DFT results

According to DFT (r2SCAN), Rh on Ta's site in amorphous Ta36Si14N50 (mean over sites) (remark: a learned potential made the glass) has a Rh Bader charge of 0.42 e, a Bader volume of Rh of 13.5 Å3, a magnetic moment of the rhodium atom, m(Rh) of 0.0 μ_B and a shortest interatomic distance from Rh of 2.09 angstrom.